Calculated properties

- sodium gold zirconium telluride NaAu₃ZrTe₄ (P-42m), -3.6% biaxial strain in the (100) plane: PET-MAD-S 1.6 (machine-learned potential) strain energy E_s 14.50 meV/atom, average in-plane normal stress (+ tensile, − compressive) -2.137 GPa
- Na₂SiMoN₄ (I-4), +4.5% biaxial strain in the (001) plane: r²SCAN strain energy E_s 18.55 meV/atom, average in-plane normal stress (+ tensile, − compressive) 4.732 GPa
- antiperovskite Ba₃SnO, -1.5% biaxial strain in the (001) plane: GGA-PBEsol strain energy E_s 3.988 meV/atom, average in-plane normal stress (+ tensile, − compressive) -1.416 GPa
- CoNi5S8 (F-43m), +2.4% uniaxial strain along [110]: PET-MAD-S 1.6 (machine-learned potential) strain energy E_s 3.755 meV/atom, uniaxial stress (+ tensile, − compressive) 3.386 GPa
- PuNTe (P4/nmm), +1% biaxial strain in the (001) plane: SevenNet-l3i5 (machine-learned potential) strain energy E_s 3.504 meV/atom, average in-plane normal stress (+ tensile, − compressive) 3.290 GPa
- intermetallic Zr₃Ir₂Cu (Cmmm), -4.5% uniaxial strain along [001]: GGA-PBEsol (remark: doubtful) strain energy E_s 9.384 meV/atom
- In3Ga4Sb4As3 (R3m), +3.6% biaxial strain in the (0001) plane, other dimensions held: r²SCAN strain energy E_s 26.72 meV/atom, average in-plane normal stress (+ tensile, − compressive) 3.799 GPa
- intermetallic Pd₂Au₈InSn (P-1), -2.25% biaxial strain in the (001) plane: GGA-PBEsol (remark: doubtful) strain energy E_s 6.878 meV/atom
- intermetallic TaNb₂Ni₂Al₇ (Cm), +2% biaxial strain in the (100) plane, other dimensions held: MACE-MPA-0 (machine-learned potential) strain energy E_s 13.15 meV/atom, average in-plane normal stress (+ tensile, − compressive) 6.589 GPa
- wurtzite InSb, +2.25% shear strain between [11-20] and [0001]: BLYP strain energy E_s 0.876 meV/atom, shear component of the stress tensor 0.310 GPa
- intermetallic W₃Au (Pm-3n), +1.6% uniaxial strain along [111]: HISS strain energy E_s -0.431 meV/atom, uniaxial stress (+ tensile, − compressive) -0.337 GPa
- intermetallic LaY₃Co₂In₂ (Cm), +2% biaxial strain in the (001) plane: PET-OMat-S (machine-learned potential) strain energy E_s 5.823 meV/atom, average in-plane normal stress (+ tensile, − compressive) 1.818 GPa